| Compound | Theory | Remark | Result |
|---|---|---|---|
| hexagonal C (0001)/LaVO₄ (011) | r²SCAN+rVV10 with HSE06 band edges | this method failed a lab check: a barrier's change between two metals on one substrate | n-SBH 1.72 eV; p-SBH 3.39 eV |
| Ge (001) contacted by ZrGe | r²SCAN with HSE06 band edges | - | n-SBH 0.519 eV; p-SBH 0.133 eV |
| Hf₂S (0001)/SrGeTeO₆ (0001) | r²SCAN+rVV10 with HSE06 band edges | this method failed a lab check: a barrier's change between two metals on one substrate | n-SBH 2.64 eV; p-SBH 2.61 eV |
| Er (101̄1)/Ba₂ZnAs₂ (010) | r²SCAN+rVV10 with HSE06 band edges | this method failed a lab check: a barrier's change between two metals on one substrate; 4f levels left out | n-SBH 0.132 eV; p-SBH 0.985 eV |
| Mo (110)/B-type pentoxide-structured Ta₂O₅ (110) interface | r²SCAN+rVV10 with HSE06 band edges | - | n-SBH 0.913 eV |
| CuAu₃ (100)/rhombohedral InSe (0001) | r²SCAN+rVV10 with HSE06 band edges | this method failed a lab check: a barrier's change between two metals on one substrate | n-SBH -0.104 eV; p-SBH 1.23 eV |
| NdTe (100)/InGaSb₂ (001) [zincblende (100)] | r²SCAN+rVV10 with HSE06 band edges | this method failed a lab check: a barrier's change between two metals on one substrate; 4f levels left out | n-SBH -0.174 eV; p-SBH 0.286 eV |
| Si (001) contacted by Rh₂Si | r²SCAN with HSE06 band edges | - | n-SBH 0.620 eV; p-SBH 0.499 eV |